First-principles data

Task: estimate the PET-MAD-S 1.6 (machine-learned potential) result for PdSr2BaO5 (space group Immm).
Answer: bulk modulus 105 GPa

Q: What does PET-MAD-S 1.6 (machine-learned potential) give for TlV5 (space group Cmmm)?
A: The bulk modulus is 154 GPa.

Q: What does optB88-vdW give for AgPt5Si (space group P4/mmm)?
A: The bulk modulus is 192 GPa.

Task: estimate the PET-OMat-S (machine-learned potential) result for HfRuIn5 (space group P4/mmm).
Answer: bulk modulus 82 GPa

Task: estimate the r²SCAN result for GaNiFeTi (space group F-43m) (remark: not the ground state).
Answer: bulk modulus 166 GPa

Q: What does rVV10 give for C4F4S3 (space group P-1)?
A: The bulk modulus is 12 GPa.

Q: What does HSE give for Sn2CaS3 (space group P-3m1)?
A: The bulk modulus is 59 GPa.

Task: estimate the DFT-LDA result for Cd2GaFe3 (space group P4/mmm) (remark: doubtful: it relaxed to a cell whose proportions differ from the given one's by over 8%).
Answer: bulk modulus 154 GPa

Task: estimate the SevenNet-l3i5 (machine-learned potential) result for MnVTa (space group Imma).
Answer: bulk modulus 210 GPa

Task: estimate the GGA-PBEsol result for CdAl5Sr4 (space group Amm2).
Answer: bulk modulus 24 GPa

Q: What does rev-vdW-DF2 give for MgPbSe2 (space group Pmmn)?
A: The bulk modulus is 24 GPa.

Q: What does r²SCAN give for Ru3V (space group Pm-3m)?
A: The bulk modulus is 300 GPa.

Task: estimate the MACE-MPA-0 (machine-learned potential) result for ordered Mg0.5Hg0.25Cd0.25Se (space group P3m1).
Answer: bulk modulus 42 GPa

Task: estimate the MEAM (force field) result for Pd5Co (space group R32).
Answer: bulk modulus 235 GPa

Task: estimate the SevenNet-0+D3(BJ) (machine-learned potential) result for CdGeCl6 (space group R-3) (in the unit cell of CdSnCl6).
Answer: bulk modulus 19 GPa

Q: What does GGA-PBEsol give for ordered Cs1.5Rb0.5PdH2 (space group Amm2)?
A: The bulk modulus is 15 GPa.